First-principles data

## V$_4$O$_9$ (space group Pnma), +1.5% uniaxial strain along [010]
HSE06 results
remark: doubtful: the cells may be in different spin or electronic states, so their differences needn't come from the stated change
E(ε) − E(0): -1.285 meV/atom
uniaxial stress (tension positive): 3.973 GPa

## C$_{13}$H$_{11}$Br$_2$N$_2$Sb (space group Cm), +2% biaxial strain in the (001) plane, other dimensions held
PET-MAD-S 1.6 (machine-learned potential) results
E(ε) − E(0): 0.497 meV/atom
average in-plane stress (σ$_{xx}$ + σ$_{yy}$)/2 (tensile > 0): 0.276 GPa

## L12 Fe$_3$Ga, +1.5% uniaxial strain along [111]
MACE-MPA-0 (machine-learned potential) results
E(ε) − E(0): 1.957 meV/atom
uniaxial stress (tension positive): 3.395 GPa

## inverse perovskite Ca$_3$SnO, +1.5% uniaxial strain along [111], other dimensions held
r2SCAN-L results
E(ε) − E(0): 1.734 meV/atom
uniaxial stress (tension positive): 1.967 GPa

## Mg$_3$ZnPb$_2$S$_4$Se$_2$ (space group P1), +0.75% biaxial strain in the (001) plane
PET-OMat-S (machine-learned potential) results
E(ε) − E(0): 0.453 meV/atom
average in-plane stress (σ$_{xx}$ + σ$_{yy}$)/2 (tensile > 0): 0.356 GPa

## Ga$_4$SbAs$_3$ (space group Cm), +1.5% uniaxial strain along [001]
N12 results
E(ε) − E(0): 1.575 meV/atom
uniaxial stress (tension positive): 1.551 GPa

## Ti3Al (space group P63/mmc), +3.6% shear strain between [1-100] and [0001]
r2SCAN results
E(ε) − E(0): 4.567 meV/atom
shear stress: 2.453 GPa

## K$_2$Fe$_2$AlGaH$_{12}$ (space group C2), +1.5% biaxial strain in the (001) plane
r2SCAN results
E(ε) − E(0): 1.123 meV/atom
average in-plane stress (σ$_{xx}$ + σ$_{yy}$)/2 (tensile > 0): 1.333 GPa

## MgRuIn (space group Amm2), -2.4% biaxial strain in the (001) plane
r2SCAN results
E(ε) − E(0): 14.95 meV/atom
average in-plane stress (σ$_{xx}$ + σ$_{yy}$)/2 (tensile > 0): -6.079 GPa

## wurtzstannite Cu$_2$HgGeS$_4$, +1.5% biaxial strain in the (010) plane
r2SCAN results
E(ε) − E(0): 3.362 meV/atom
average in-plane stress (σ$_{xx}$ + σ$_{yy}$)/2 (tensile > 0): 1.907 GPa

## Ag$_2$CdSnTeS$_2$Se (space group Cm), +2.4% uniaxial strain along [010]
SOGGA results
E(ε) − E(0): 1.712 meV/atom
uniaxial stress (tension positive): 0.905 GPa

## Li2BaSiO4 (space group I-42m), +2% biaxial strain in the (100) plane, other dimensions held
rigid-ion Morse (force field) results
E(ε) − E(0): 4.982 meV/atom
average in-plane stress (σ$_{xx}$ + σ$_{yy}$)/2 (tensile > 0): 3.012 GPa

## PdAgCuO$_4$ (space group Imma), +0.5% biaxial strain in the (001) plane
MACE-MPA-0 (machine-learned potential) results
E(ε) − E(0): 0.178 meV/atom
average in-plane stress (σ$_{xx}$ + σ$_{yy}$)/2 (tensile > 0): 0.459 GPa

## In2Si2O7 (space group C2/m), +0.8% uniaxial strain along [001]
PET-OMAD-S (machine-learned potential) results
E(ε) − E(0): 0.324 meV/atom
uniaxial stress (tension positive): 1.078 GPa

## TiFe4Ir (space group F-43m), +1.2% uniaxial strain along [001]
rVV10 results
E(ε) − E(0): 1.085 meV/atom
uniaxial stress (tension positive): 2.260 GPa

## K$_3$NaNb$_4$O$_{12}$ (space group Im-3m), -3.6% biaxial strain in the (111) plane
PBEsol results
E(ε) − E(0): 35.83 meV/atom
average in-plane stress (σ$_{xx}$ + σ$_{yy}$)/2 (tensile > 0): -12.75 GPa